According to r²SCAN, orthorhombic CaMgSn2O6 (Imm2) has a static dielectric constant κ of 23.1.
According to PET-OMat-S (machine-learned potential), rhombohedral Mn4STe3 (R3m) (remark: not the ground state; without LO-TO splitting) has a highest phonon wavenumber at q = 0 (without LO–TO splitting) of 275 cm^-1.